First-principles data

With r2SCAN+U shifted to the HSE06 gap, we obtain for NiLu$_{2}$GeO$_{6}$ (R$\bar{3}$, #148) a threshold energy for direct absorption of 1 per micrometer of 5.54 eV, a calculated absorption onset relative to the band gap of 0.33 eV, a threshold energy for direct absorption of 10 per micrometer of 6.30 eV, a direct optical absorption coefficient α at λ = 589 nm of 0.00 per μm and a limiting efficiency of a 0.5-micrometre-thick solar cell based on the direct absorption spectrum of 0.0 %. With r2SCAN+rVV10 shifted to the HSE06 gap, we obtain for SnMgSrSe$_{4}$ (Fdd2, #43) a threshold energy for direct absorption of 1 per micrometer of 2.89 eV, a calculated absorption onset relative to the band gap of 0.04 eV, a threshold energy for direct absorption of 10 per micrometer of 3.17 eV, a direct optical absorption coefficient α at λ = 589 nm of 0.00 per μm and a limiting efficiency of a 0.5-micrometre-thick solar cell based on the direct absorption spectrum of 5.9 %. With r2SCAN shifted to the HSE06 gap + spin-orbit coupling, we obtain for Mg$_{2}$TlCs$_{3}$Br$_{8}$ (P$\bar{3}$m1, #164) a threshold energy for direct absorption of 1 per micrometer of 4.65 eV, a calculated absorption onset relative to the band gap of 0.22 eV, a threshold energy for direct absorption of 10 per micrometer of 4.65 eV, a direct optical absorption coefficient α at λ = 589 nm of 0.00 per μm and a limiting efficiency of a 0.5-micrometre-thick solar cell based on the direct absorption spectrum of 0.0 %. Calculations on C$_{14}$H$_{12}$MnN$_{6}$O$_{6}$ (P2$_{1}$/c, #14) with r2SCAN+rVV10 shifted to the HSE06 gap yield a threshold energy for direct absorption of 1 per micrometer of 3.43 eV, a calculated absorption onset relative to the band gap of 0.43 eV, a threshold energy for direct absorption of 10 per micrometer of 4.12 eV, a direct optical absorption coefficient α at λ = 589 nm of 0.00 per μm and a limiting efficiency of a 0.5-micrometre-thick solar cell based on the direct absorption spectrum of 1.0 %. With r2SCAN shifted to the HSE06 gap + spin-orbit coupling, we obtain for Sc$_{3}$BiK$_{4}$O$_{8}$ (R$\bar{3}$m, #166) a threshold energy for direct absorption of 1 per micrometer of 3.74 eV, a calculated absorption onset relative to the band gap of 0.53 eV, a threshold energy for direct absorption of 10 per micrometer of 3.74 eV, a direct optical absorption coefficient α at λ = 589 nm of 0.00 per μm and a limiting efficiency of a 0.5-micrometre-thick solar cell based on the direct absorption spectrum of 0.4 %. With r2SCAN shifted to the HSE06 gap, we obtain for RbNa5Be8O11 (P-1) a threshold energy for direct absorption of 1 per micrometer of 5.83 eV, a calculated absorption onset relative to the band gap of 0.29 eV, a threshold energy for direct absorption of 10 per micrometer of 7.55 eV, a direct optical absorption coefficient α at λ = 589 nm of 0.00 per μm and a limiting efficiency of a 0.5-micrometre-thick solar cell based on the direct absorption spectrum of 0.0 %. Calculations on Zr$_{4}$O$_{5}$N$_{2}$ (P1, #1) with r2SCAN shifted to the HSE06 gap yield a threshold energy for direct absorption of 1 per micrometer of 4.27 eV, a calculated absorption onset relative to the band gap of 0.50 eV, a threshold energy for direct absorption of 10 per micrometer of 4.54 eV, a direct optical absorption coefficient α at λ = 589 nm of 0.00 per μm and a limiting efficiency of a 0.5-micrometre-thick solar cell based on the direct absorption spectrum of 0.0 %. Calculations on PdCa$_{4}$O$_{6}$ (R$\bar{3}$c, #167) with r2SCAN shifted to the HSE06 gap yield a threshold energy for direct absorption of 1 per micrometer of 3.84 eV, a calculated absorption onset relative to the band gap of 0.25 eV, a threshold energy for direct absorption of 10 per micrometer of 4.12 eV, a direct optical absorption coefficient α at λ = 589 nm of 0.00 per μm and a limiting efficiency of a 0.5-micrometre-thick solar cell based on the direct absorption spectrum of 0.2 %. With r2SCAN+U shifted to the HSE06 gap, we obtain for InCoF$_{5}$ (C2/c, #15) a threshold energy for direct absorption of 1 per micrometer of 5.14 eV, a calculated absorption onset relative to the band gap of 1.37 eV, a threshold energy for direct absorption of 10 per micrometer of 6.33 eV, a direct optical absorption coefficient α at λ = 589 nm of 0.00 per μm and a limiting efficiency of a 0.5-micrometre-thick solar cell based on the direct absorption spectrum of 0.0 %. Calculations on RhInBr$_{6}$ (C2, #5) with r2SCAN+rVV10 shifted to the HSE06 gap yield a threshold energy for direct absorption of 1 per micrometer of 3.16 eV, a calculated absorption onset relative to the band gap of 0.29 eV, a threshold energy for direct absorption of 10 per micrometer of 3.33 eV, a direct optical absorption coefficient α at λ = 589 nm of 0.00 per μm and a limiting efficiency of a 0.5-micrometre-thick solar cell based on the direct absorption spectrum of 2.9 %. Calculations on tetragonal VPrO$_{4}$ (I4$_{1}$/amd, #141) with r2SCAN shifted to the HSE06 gap (remark: 4f levels left out) yield a threshold energy for direct absorption of 1 per micrometer of 4.82 eV, a calculated absorption onset relative to the band gap of 0.29 eV, a threshold energy for direct absorption of 10 per micrometer of 5.24 eV, a direct optical absorption coefficient α at λ = 589 nm of 0.00 per μm and a limiting efficiency of a 0.5-micrometre-thick solar cell based on the direct absorption spectrum of 0.0 %. Calculations on LaPtSbO6 (P312) with r2SCAN shifted to the HSE06 gap yield a threshold energy for direct absorption of 1 per micrometer of 4.30 eV, a calculated absorption onset relative to the band gap of 0.14 eV, a threshold energy for direct absorption of 10 per micrometer of 4.58 eV, a direct optical absorption coefficient α at λ = 589 nm of 0.00 per μm and a limiting efficiency of a 0.5-micrometre-thick solar cell based on the direct absorption spectrum of 0.0 %. With r2SCAN+rVV10 shifted to the HSE06 gap, we obtain for C$_{16}$H$_{15}$N$_{3}$O$_{6}$ (P1, #1) a threshold energy for direct absorption of 1 per micrometer of 2.77 eV, a calculated absorption onset relative to the band gap of 0.14 eV, a threshold energy for direct absorption of 10 per micrometer of 2.77 eV, a direct optical absorption coefficient α at λ = 589 nm of 0.00 per μm and a limiting efficiency of a 0.5-micrometre-thick solar cell based on the direct absorption spectrum of 5.7 %. Calculations on ZnCsCl$_{3}$ (C2/m, #12) with r2SCAN+rVV10 shifted to the HSE06 gap yield a threshold energy for direct absorption of 1 per micrometer of 6.13 eV, a calculated absorption onset relative to the band gap of 0.08 eV, a threshold energy for direct absorption of 10 per micrometer of 6.76 eV, a direct optical absorption coefficient α at λ = 589 nm of 0.00 per μm and a limiting efficiency of a 0.5-micrometre-thick solar cell based on the direct absorption spectrum of 0.0 %. With r2SCAN+U shifted to the HSE06 gap, we obtain for FeCuGdBaO$_{5}$ (P4mm, #99) a threshold energy for direct absorption of 1 per micrometer of 3.23 eV, a calculated absorption onset relative to the band gap of 0.54 eV, a threshold energy for direct absorption of 10 per micrometer of 3.32 eV, a direct optical absorption coefficient α at λ = 589 nm of 0.00 per μm and a limiting efficiency of a 0.5-micrometre-thick solar cell based on the direct absorption spectrum of 2.1 %. With r2SCAN shifted to the HSE06 gap, we obtain for PmScB$_{2}$O$_{6}$ (R$\bar{3}$, #148) (remark: 4f levels left out) a threshold energy for direct absorption of 1 per micrometer of 6.53 eV, a calculated absorption onset relative to the band gap of 0.03 eV, a threshold energy for direct absorption of 10 per micrometer of 7.02 eV, a direct optical absorption coefficient α at λ = 589 nm of 0.00 per μm and a limiting efficiency of a 0.5-micrometre-thick solar cell based on the direct absorption spectrum of 0.0 %. With r2SCAN+U shifted to the HSE06 gap, we obtain for rhombohedral FeLaO$_{3}$ (R$\bar{3}$c, #167) a threshold energy for direct absorption of 1 per micrometer of 3.75 eV, a calculated absorption onset relative to the band gap of 0.02 eV, a threshold energy for direct absorption of 10 per micrometer of 3.94 eV, a direct optical absorption coefficient α at λ = 589 nm of 0.00 per μm and a limiting efficiency of a 0.5-micrometre-thick solar cell based on the direct absorption spectrum of 0.4 %. With r2SCAN shifted to the HSE06 gap, we obtain for Cs2Be3Se4 (Ibam) a threshold energy for direct absorption of 1 per micrometer of 4.31 eV, a calculated absorption onset relative to the band gap of 0.78 eV, a threshold energy for direct absorption of 10 per micrometer of 5.03 eV, a direct optical absorption coefficient α at λ = 589 nm of 0.00 per μm and a limiting efficiency of a 0.5-micrometre-thick solar cell based on the direct absorption spectrum of 0.0 %. With r2SCAN shifted to the HSE06 gap, we obtain for BiCuO(AsO4) (P-1) a threshold energy for direct absorption of 1 per micrometer of 3.96 eV, a calculated absorption onset relative to the band gap of 0.09 eV, a threshold energy for direct absorption of 10 per micrometer of 4.34 eV, a direct optical absorption coefficient α at λ = 589 nm of 0.00 per μm and a limiting efficiency of a 0.5-micrometre-thick solar cell based on the direct absorption spectrum of 0.0 %. Calculations on FeMg$_{2}$O$_{4}$ (Cmmm, #65) with r2SCAN+U shifted to the HSE06 gap yield a threshold energy for direct absorption of 1 per micrometer of 3.20 eV, a calculated absorption onset relative to the band gap of 0.14 eV, a threshold energy for direct absorption of 10 per micrometer of 3.58 eV, a direct optical absorption coefficient α at λ = 589 nm of 0.00 per μm and a limiting efficiency of a 0.5-micrometre-thick solar cell based on the direct absorption spectrum of 2.6 %. With r2SCAN+rVV10 shifted to the HSE06 gap, we obtain for ZrGeF$_{6}$ (P2/c, #13) a threshold energy for direct absorption of 1 per micrometer of 5.94 eV, a calculated absorption onset relative to the band gap of 0.13 eV, a threshold energy for direct absorption of 10 per micrometer of 6.15 eV, a direct optical absorption coefficient α at λ = 589 nm of 0.00 per μm and a limiting efficiency of a 0.5-micrometre-thick solar cell based on the direct absorption spectrum of 0.0 %. With r2SCAN+rVV10 shifted to the HSE06 gap, we obtain for Rb3Mg2SnCl9 (P-3m1) a threshold energy for direct absorption of 1 per micrometer of 4.46 eV, a calculated absorption onset relative to the band gap of 0.42 eV, a threshold energy for direct absorption of 10 per micrometer of 4.47 eV, a direct optical absorption coefficient α at λ = 589 nm of 0.00 per μm and a limiting efficiency of a 0.5-micrometre-thick solar cell based on the direct absorption spectrum of 0.0 %. With r2SCAN+rVV10 shifted to the HSE06 gap, we obtain for Pb2HgO2(SO4) (P-1) a threshold energy for direct absorption of 1 per micrometer of 3.93 eV, a calculated absorption onset relative to the band gap of 0.13 eV, a threshold energy for direct absorption of 10 per micrometer of 4.66 eV, a direct optical absorption coefficient α at λ = 589 nm of 0.00 per μm and a limiting efficiency of a 0.5-micrometre-thick solar cell based on the direct absorption spectrum of 0.1 %. Calculations on C$_{8}$H$_{8}$Ag$_{2}$CoN$_{6}$O$_{11}$ (P$\bar{1}$, #2) with r2SCAN+rVV10 shifted to the HSE06 gap yield a threshold energy for direct absorption of 1 per micrometer of 3.51 eV, a calculated absorption onset relative to the band gap of 0.06 eV, a threshold energy for direct absorption of 10 per micrometer of 4.79 eV, a direct optical absorption coefficient α at λ = 589 nm of 0.00 per μm and a limiting efficiency of a 0.5-micrometre-thick solar cell based on the direct absorption spectrum of 0.7 %.